First-principles data

[DFT-r2SCAN] amorphous gallium-zinc oxide (5:1 Ga:Zn), O atom (bonded to 2 Ga and 1 Zn; 2.69 Å from the defect) at an O vacancy holding one H (charge -1; as H on metal; the missing O was bonded to 2 Ga and 1 Zn; nearest metals Ga at 1.6 Å, Ga at 1.6 Å, Zn at 2.3 Å, Ga at 2.9 Å and Ga at 3.1 Å) (remark: not checked against measurements; a learned potential made the glass; metals trap two of the electrons; without the cell's charged background, about 0.2 eV higher per unit of positive charge; with the core hole its sign may differ): initial-state contribution to the O 1s binding energy shift from the average over O atoms in the defect-free film = -0.38 eV, initial-state contribution to the O 1s binding energy shift, referenced to the same atom with no defect present = -0.27 eV
[DFT-r2SCAN] amorphous phase of In-Ga-Zn-O with 10:1:1 cation stoichiometry, O atom (bonded to 2 In and 1 Ga; 2.51 Å from the defect) at interstitial H (charge -1; as H on metal; nearest metals In at 1.8 Å, In at 2.6 Å, In at 2.9 Å, In at 3.0 Å and In at 3.1 Å) (remark: not checked against measurements; a learned potential made the glass; the structure isn't a minimum in HSE06; usually not the lowest form at this charge; without the cell's charged background, about 0.2 eV higher per unit of positive charge; with the core hole its sign may differ): initial-state contribution to the O 1s binding energy shift from the average over O atoms in the defect-free film = -0.43 eV, initial-state contribution to the O 1s binding energy shift, referenced to the same atom with no defect present = 0.00 eV
[DFT-r2SCAN] amorphous phase of In-Ga-Zn-O with 2:3:1 cation stoichiometry, O atom (bonded to 2 In and 1 Zn; 2.80 Å from the defect) at interstitial H (charge -1; as H on metal; nearest metals Ga at 1.7 Å, Zn at 1.8 Å, Ga at 2.7 Å, Ga at 3.1 Å and In at 3.2 Å) (remark: not checked against measurements; a learned potential made the glass; usually not the lowest form at this charge; without the cell's charged background, about 0.2 eV higher per unit of positive charge; with the core hole its sign may differ): initial-state contribution to the O 1s binding energy shift from the average over O atoms in the defect-free film = -0.75 eV, initial-state contribution to the O 1s binding energy shift, referenced to the same atom with no defect present = -0.18 eV
[DFT-r2SCAN] amorphous In-Ga-Zn oxide (In:Ga:Zn = 1:3:2), O atom (bonded to 2 In, 1 Ga and 1 Zn; to 2 In and 1 Ga without the defect; 3.07 Å from the defect) at an O vacancy (charge 0; the missing O was bonded to 1 In, 1 Ga and 2 Zn; nearest metals In at 1.5 Å, Zn at 1.8 Å, Ga at 2.0 Å, Zn at 2.5 Å and Ga at 3.6 Å) (remark: not checked against measurements; a learned potential made the glass; with the core hole its sign may differ): initial-state contribution to the O 1s binding energy shift from the average over O atoms in the defect-free film = -0.30 eV, initial-state contribution to the O 1s binding energy shift, referenced to the same atom with no defect present = 0.06 eV
[DFT-r2SCAN] amorphous phase of In-Ga-Zn-O with 1:2:1 cation stoichiometry, O atom (bonded to 2 Ga and 1 Zn; 3.55 Å from the defect) at interstitial H (charge +1; as a hydroxyl; nearest metals Ga at 2.4 Å, Ga at 2.4 Å, Zn at 2.6 Å, Zn at 2.7 Å and In at 2.8 Å) (remark: not checked against measurements; a learned potential made the glass; without the cell's charged background, about 0.2 eV higher per unit of positive charge; with the core hole its sign may differ): initial-state contribution to the O 1s binding energy shift from the average over O atoms in the defect-free film = 0.34 eV, initial-state contribution to the O 1s binding energy shift, referenced to the same atom with no defect present = 0.26 eV
[DFT-r2SCAN] amorphous indium-zinc oxide (1:5 In:Zn), O atom (bonded to 1 In and 3 Zn; 2.64 Å from the defect) at an O vacancy (charge 0; the missing O was bonded to 1 In and 3 Zn; nearest metals Zn at 1.3 Å, Zn at 1.5 Å, Zn at 2.1 Å, In at 2.6 Å and In at 3.4 Å) (remark: not checked against measurements; a learned potential made the glass; includes a lasting rearrangement of the glass; with the core hole its sign may differ): initial-state contribution to the O 1s binding energy shift from the average over O atoms in the defect-free film = 0.71 eV, initial-state contribution to the O 1s binding energy shift, referenced to the same atom with no defect present = 0.30 eV
[DFT-r2SCAN] amorphous gallium-zinc oxide (2:1 Ga:Zn), O atom (bonded to 2 Ga and 1 Zn; 3.45 Å from the defect) at an O vacancy (charge 0; the missing O was bonded to 2 Ga and 1 Zn; nearest metals Ga at 1.4 Å, Zn at 1.7 Å, Ga at 1.8 Å, Zn at 3.3 Å and Ga at 3.5 Å) (remark: not checked against measurements; a learned potential made the glass; with the core hole its sign may differ): initial-state contribution to the O 1s binding energy shift from the average over O atoms in the defect-free film = -0.57 eV, initial-state contribution to the O 1s binding energy shift, referenced to the same atom with no defect present = -0.13 eV
[DFT-r2SCAN] amorphous In-Ga-Zn oxide (In:Ga:Zn = 2:1:3), O atom (bonded to 2 In, 1 Ga and 1 Zn; 3.05 Å from the defect) at an O vacancy (charge +2; the missing O was bonded to 2 In and 2 Zn; nearest metals In at 2.3 Å, In at 2.6 Å, Zn at 2.7 Å, Zn at 3.0 Å and Zn at 3.1 Å) (remark: not checked against measurements; a learned potential made the glass; without the cell's charged background, about 0.2 eV higher per unit of positive charge; with the core hole its sign may differ): initial-state contribution to the O 1s binding energy shift from the average over O atoms in the defect-free film = 0.36 eV, initial-state contribution to the O 1s binding energy shift, referenced to the same atom with no defect present = 0.28 eV
[DFT-r2SCAN] amorphous indium-gallium oxide (1:1 In:Ga), O atom (bonded to 1 In and 2 Ga; 2.74 Å from the defect) at interstitial H (charge -1; as a hydroxyl; nearest metals Ga at 2.4 Å, In at 2.5 Å, In at 2.6 Å, Ga at 2.6 Å and Ga at 2.8 Å) (remark: not checked against measurements; a learned potential made the glass; it may ionize in a larger cell; metals trap two of the electrons, and in HSE06 such forms are almost never as stable as charge +1; includes a lasting rearrangement of the glass; without the cell's charged background, about 0.2 eV higher per unit of positive charge; with the core hole its sign may differ): initial-state contribution to the O 1s binding energy shift from the average over O atoms in the defect-free film = -0.62 eV, initial-state contribution to the O 1s binding energy shift, referenced to the same atom with no defect present = -0.37 eV
[DFT-r2SCAN] amorphous InGaZnO4 cooled from the melt at 270 K/ps, O atom (bonded to 1 In and 2 Zn; 3.42 Å from the defect) at interstitial H (charge -1; as a hydroxyl; nearest metals In at 2.4 Å, In at 2.6 Å, Zn at 2.6 Å, Zn at 2.8 Å and Ga at 2.9 Å) (remark: not checked against measurements; a learned potential made the glass; it may ionize in a larger cell; metals trap two of the electrons, and in HSE06 such forms are almost never as stable as charge +1; includes a lasting rearrangement of the glass; without the cell's charged background, about 0.2 eV higher per unit of positive charge; with the core hole its sign may differ): initial-state contribution to the O 1s binding energy shift from the average over O atoms in the defect-free film = -0.53 eV, initial-state contribution to the O 1s binding energy shift, referenced to the same atom with no defect present = 0.01 eV
[DFT-r2SCAN] amorphous phase of In-Ga-Zn-O with 1:3:6 cation stoichiometry, O atom (bonded to 1 Ga and 2 Zn; to 1 Ga and 3 Zn without the defect; 2.49 Å from the defect) at an O vacancy (charge +2; the missing O was bonded to 1 Ga and 3 Zn; nearest metals Zn at 2.0 Å, Zn at 2.5 Å, Zn at 2.8 Å, Zn at 2.8 Å and Ga at 3.0 Å) (remark: not checked against measurements; a learned potential made the glass; includes a lasting rearrangement of the glass; without the cell's charged background, about 0.2 eV higher per unit of positive charge; with the core hole its sign may differ): initial-state contribution to the O 1s binding energy shift from the average over O atoms in the defect-free film = 0.06 eV, initial-state contribution to the O 1s binding energy shift, referenced to the same atom with no defect present = 0.00 eV
[DFT-r2SCAN] a-Ga2O3, O atom (bonded to 3 Ga; 3.75 Å from the defect) at an O vacancy holding two H (charge +2; as one H on metal and a hydroxyl; the missing O was bonded to 3 Ga; nearest metals Ga at 1.7 Å, Ga at 2.1 Å, Ga at 2.9 Å, Ga at 3.3 Å and Ga at 3.4 Å) (remark: not checked against measurements; a learned potential made the glass; without the cell's charged background, about 0.2 eV higher per unit of positive charge; with the core hole its sign may differ): initial-state contribution to the O 1s binding energy shift from the average over O atoms in the defect-free film = -0.28 eV, initial-state contribution to the O 1s binding energy shift, referenced to the same atom with no defect present = 0.11 eV
[DFT-r2SCAN] amorphous In-Ga oxide (In:Ga = 1:2), O atom (bonded to 3 Ga; to 1 In and 3 Ga without the defect; 2.57 Å from the defect) at interstitial H (charge -1; as H on metal; nearest metals Ga at 1.6 Å, In at 2.1 Å, Ga at 2.8 Å, Ga at 2.8 Å and Ga at 2.8 Å) (remark: not checked against measurements; a learned potential made the glass; usually not the lowest form at this charge; without the cell's charged background, about 0.2 eV higher per unit of positive charge; with the core hole its sign may differ): initial-state contribution to the O 1s binding energy shift from the average over O atoms in the defect-free film = 0.41 eV, initial-state contribution to the O 1s binding energy shift, referenced to the same atom with no defect present = -0.30 eV
[DFT-r2SCAN] amorphous phase of In-Ga-Zn-O with 2:1:1 cation stoichiometry, O atom (bonded to 2 In and 1 Ga; 2.95 Å from the defect) at interstitial H (charge -1; as H on metal; nearest metals In at 1.8 Å, In at 2.7 Å, Zn at 2.8 Å, Zn at 2.9 Å and Zn at 3.5 Å) (remark: not checked against measurements; a learned potential made the glass; usually not the lowest form at this charge; without the cell's charged background, about 0.2 eV higher per unit of positive charge; with the core hole its sign may differ): initial-state contribution to the O 1s binding energy shift from the average over O atoms in the defect-free film = 0.09 eV, initial-state contribution to the O 1s binding energy shift, referenced to the same atom with no defect present = 0.01 eV
[DFT-r2SCAN] amorphous phase of In-Ga-Zn-O with 1:1:4 cation stoichiometry, O atom (bonded to 1 In, 1 Ga and 1 Zn; 3.38 Å from the defect) at interstitial H (charge -1; as a hydroxyl; nearest metals Ga at 2.4 Å, Ga at 2.6 Å, Ga at 2.6 Å, Zn at 2.7 Å and Zn at 2.8 Å) (remark: not checked against measurements; a learned potential made the glass; it may ionize in a larger cell; metals trap two of the electrons, and in HSE06 such forms are almost never as stable as charge +1; includes a lasting rearrangement of the glass; without the cell's charged background, about 0.2 eV higher per unit of positive charge; with the core hole its sign may differ): initial-state contribution to the O 1s binding energy shift from the average over O atoms in the defect-free film = 0.35 eV, initial-state contribution to the O 1s binding energy shift, referenced to the same atom with no defect present = 0.01 eV
[DFT-r2SCAN] amorphous phase of In-Ga-Zn-O with 1:4:1 cation stoichiometry, O atom (bonded to 1 In, 2 Ga and 1 Zn; 2.63 Å from the defect) at interstitial H (charge -1; as H on metal; nearest metals In at 1.7 Å, Ga at 2.6 Å, In at 2.7 Å, Ga at 2.8 Å and Zn at 2.8 Å) (remark: not checked against measurements; a learned potential made the glass; usually not the lowest form at this charge; without the cell's charged background, about 0.2 eV higher per unit of positive charge; with the core hole its sign may differ): initial-state contribution to the O 1s binding energy shift from the average over O atoms in the defect-free film = 0.10 eV, initial-state contribution to the O 1s binding energy shift, referenced to the same atom with no defect present = -0.58 eV
[DFT-r2SCAN] amorphous In-Ga-Zn oxide (In:Ga:Zn = 3:1:1), O atom (bonded to 4 In; 2.68 Å from the defect) at an O vacancy with one H 3.9 Å away (charge +1; as H on metal; the missing O was bonded to 1 In and 3 Zn; the metals nearest to the vacant site are Zn at 2.0 Å, Zn at 2.1 Å, Zn at 2.4 Å, In at 2.5 Å and In at 3.0 Å) (remark: not checked against measurements; a learned potential made the glass; without the cell's charged background, about 0.2 eV higher per unit of positive charge; with the core hole its sign may differ): initial-state contribution to the O 1s binding energy shift from the average over O atoms in the defect-free film = 0.29 eV, initial-state contribution to the O 1s binding energy shift, referenced to the same atom with no defect present = 0.04 eV
[DFT-r2SCAN] amorphous indium-zinc oxide (1:2 In:Zn), O atom (neighbours Zn at 1.96 Å (which has 4 O), Zn at 1.99 Å (4 O), In at 2.17 Å (6 O), In at 2.21 Å (5 O); 2.61 Å from the defect) at interstitial H (charge -1; as H on metal; nearest metals Zn at 1.8 Å, In at 2.0 Å, Zn at 2.8 Å, Zn at 3.0 Å and In at 3.0 Å) (remark: not checked against measurements; a learned potential made the glass; usually not the lowest form at this charge; without the cell's charged background, about 0.2 eV higher per unit of positive charge; with the core hole its sign may differ): initial-state contribution to the O 1s binding energy shift from the average over O atoms in the defect-free film = -0.53 eV, initial-state contribution to the O 1s binding energy shift, referenced to the same atom with no defect present = -0.36 eV
[DFT-r2SCAN] amorphous phase of In-Ga-Zn-O with 5:1:6 cation stoichiometry, O atom (bonded to 1 In, 1 Ga and 1 Zn; 2.88 Å from the defect) at an O vacancy holding two H (charge +2; as one H on metal and a hydroxyl; the missing O was bonded to 4 Zn; nearest metals Zn at 1.9 Å, Zn at 1.9 Å, Zn at 2.0 Å, Zn at 2.0 Å and Ga at 3.6 Å) (remark: not checked against measurements; a learned potential made the glass; without the cell's charged background, about 0.2 eV higher per unit of positive charge; with the core hole its sign may differ): initial-state contribution to the O 1s binding energy shift from the average over O atoms in the defect-free film = 0.15 eV, initial-state contribution to the O 1s binding energy shift, referenced to the same atom with no defect present = 0.28 eV
[DFT-r2SCAN] amorphous indium-gallium oxide (3:1 In:Ga), O atom (bonded to 2 In and 1 Ga; 3.95 Å from the defect) at an O vacancy (charge 0; the missing O was bonded to 3 In; nearest metals In at 1.6 Å, In at 1.8 Å, In at 2.3 Å, Ga at 3.6 Å and In at 3.8 Å) (remark: not checked against measurements; a learned potential made the glass; with the core hole its sign may differ): initial-state contribution to the O 1s binding energy shift from the average over O atoms in the defect-free film = 0.05 eV, initial-state contribution to the O 1s binding energy shift, referenced to the same atom with no defect present = -0.14 eV
[DFT-r2SCAN] amorphous In-Ga-Zn oxide (In:Ga:Zn = 5:1:3), O atom (bonded to 4 In; 3.95 Å from the defect) at an O vacancy (charge 0; the missing O was bonded to 3 In and 1 Zn; nearest metals Zn at 1.7 Å, In at 2.0 Å, In at 2.2 Å, In at 2.8 Å and Zn at 3.0 Å) (remark: not checked against measurements; a learned potential made the glass; it may ionize in a larger cell; with the core hole its sign may differ): initial-state contribution to the O 1s binding energy shift from the average over O atoms in the defect-free film = 0.04 eV, initial-state contribution to the O 1s binding energy shift, referenced to the same atom with no defect present = -0.03 eV
[DFT-r2SCAN] amorphous Ga-Zn oxide (Ga:Zn = 1:2), O atom (of a hydroxyl; neighbours Zn at 2.00 Å (which has 4 O), Zn at 2.03 Å (3 O), Zn at 2.05 Å (4 O); H at 0.998 Å; 1.0 Å from the defect) at interstitial H (charge -1; as a hydroxyl; nearest metals Zn at 2.4 Å, Zn at 2.4 Å, Zn at 2.4 Å, Zn at 2.7 Å and Ga at 2.9 Å) (remark: not checked against measurements; a learned potential made the glass; it may ionize in a larger cell; metals trap two of the electrons, and in HSE06 such forms are almost never as stable as charge +1; includes a lasting rearrangement of the glass; without the cell's charged background, about 0.2 eV higher per unit of positive charge; with the core hole its sign may differ): initial-state contribution to the O 1s binding energy shift from the average over O atoms in the defect-free film = 0.51 eV, initial-state contribution to the O 1s binding energy shift, referenced to the same atom with no defect present = 0.52 eV
[DFT-r2SCAN] amorphous indium-zinc oxide (2:1 In:Zn), O atom (bonded to 4 In; 3.90 Å from the defect) at interstitial H (charge -1; as H on metal; nearest metals In at 1.8 Å, Zn at 2.2 Å, Zn at 2.5 Å, In at 2.7 Å and In at 3.0 Å) (remark: not checked against measurements; a learned potential made the glass; usually not the lowest form at this charge; includes a lasting rearrangement of the glass; without the cell's charged background, about 0.2 eV higher per unit of positive charge; with the core hole its sign may differ): initial-state contribution to the O 1s binding energy shift from the average over O atoms in the defect-free film = 0.00 eV, initial-state contribution to the O 1s binding energy shift, referenced to the same atom with no defect present = 0.03 eV
[DFT-r2SCAN] amorphous indium-gallium oxide (2:1 In:Ga), O atom (bonded to 4 In; 2.52 Å from the defect) at interstitial H (charge -1; as H on metal; nearest metals Ga at 1.6 Å, In at 2.1 Å, In at 2.6 Å, In at 3.2 Å and In at 3.5 Å) (remark: not checked against measurements; a learned potential made the glass; usually not the lowest form at this charge; without the cell's charged background, about 0.2 eV higher per unit of positive charge; with the core hole its sign may differ): initial-state contribution to the O 1s binding energy shift from the average over O atoms in the defect-free film = -0.33 eV, initial-state contribution to the O 1s binding energy shift, referenced to the same atom with no defect present = -0.12 eV